| Formula | System | Functional | Remark | Length of the new Mo-O bond in the product [Å] |
|---|---|---|---|---|
| native cobalt oxide, modelled as wurtzite CoO(0001) with 5.7 bridging OH/nm² | reaction Mo(PhEt)2 → Mo(PhEt)* + PhEt (Mo(PhEt)2 = bis(ethylbenzene)molybdenum), 1.40 nm² supercell | r2SCAN+rVV10 | - | 2.10 |
| TiN(111), with a full layer of O in the places of the next N, and H on one O in three | reaction O-H* + MoO2(acac)2 → O-MoO2(acac)* + Hacac (MoO2(acac)2 = bis(acetylacetonato)dioxomolybdenum), 1.62 nm² cell | r2SCAN+rVV10 | other bonds change too | 2.12 |
| hydroxylated (0001) face of hexagonal wurtzite ZnO with OH in bridging positions at 5.6 groups per nm² | reaction O-H* + MoCl5 → O-MoCl4* + HCl, 1.08 nm² supercell | r2SCAN+rVV10 | the polar slab has an unscreened field | 1.68 |
| dehydrated amorphous SiO2 with 1.4 free OH groups per nm² and strained, exposed Si atoms | reaction Mo(PhEt)2 → Mo(PhEt)* + PhEt (with further changes of bonds; Mo(PhEt)2 = bis(ethylbenzene)molybdenum), 1.45 nm² supercell | r2SCAN+rVV10 | one patch of a glass that a learned potential made; other bonds change too; the slab has a lower form | 1.86 |
| surface-hydroxylated (-111)-oriented monoclinic HfO2 carrying 2.3 terminally bound and 2.3 bridged OH per nm² | reaction O-H* + MoF6 → O-MoF5* + HF (with that O pulled off the surface), 1.31 nm² supercell | r2SCAN+rVV10 | - | 1.68 |
| amorphous TiO2 with 4.1 OH per nm² | reaction Mo(C6H6)2 → Mo(C6H6)* + C6H6, 1.46 nm² cell | r2SCAN+rVV10 | one patch of a glass that a learned potential made | 2.11 |
| silicon (100)-(2×1) surface in which every dimer carries one OH group and one hydrogen atom (OH always on the same side of the row) | reaction O-H* + MoOCl4 → O-MoOCl3* + HCl, 1.18 nm² supercell | r2SCAN+rVV10 | other bonds change too | 1.89 |